Task: estimate the harmonic transition-state theory on r²SCAN+rVV10//rev-vdW-DF2 result for the reaction Si3H8* → SiH3SiHSiH3* + H* on Si-terminated PtSi(011) (axes b < a < c) precovered with 5.1 F per nm² (1.58 nm² cell) (remark: the same calculation in rev-vdW-DF2 missed its lab check on clean surfaces' barriers).
Answer: log10 of the backward rate constant in s⁻¹ (300 °C, per site at unit coverages) 9.6